{"formula": "GaInZnO4", "sg": "No. 160", "case": "substitutional Re on the In site", "xc": "HSE06", "remark": "a further charge may be stable", "most positive stable charge state [e]": 4, "lowest value of q among the stable charge states [e]": 0.00}